Calculated properties

PBEsol on HSE06 geometries gives a defect pair of a C interstitial defect and a substitutional Au dopant (C(i)–Au(Si)) in silicon (Si) (charge -2, spin 1/2, about Cs symmetry, nucleus: Si with 1 C at 1.86 Å, 3 Si at 2.30 to 2.49 Å and 1 Au at 2.42 Å, 1.86 Å from the atom with the most spin) (remark: another electronic state than HSE06's; the isotropic part lacks core polarization) a Fermi-contact hyperfine coupling a for silicon-29 of 10.6 MHz and a ²⁹Si anisotropic hyperfine parameter b (with A∥ = a + 2b) of 0.41 MHz. DD-PBE0 on HSE06 geometries gives a W interstitial defect (W(i)) in 4H-silicon carbide (4H polytype, charge +1, spin 1/2, about C3v symmetry, nucleus: Si with 4 C at 1.83 to 1.88 Å, 3.99 Å from the atom with the most spin, mean of 3 alike) (remark: the isotropic part lacks core polarization) a Fermi-contact hyperfine coupling a for silicon-29 of 3.09 MHz and a ²⁹Si anisotropic hyperfine parameter b (with A∥ = a + 2b) of -0.45 MHz.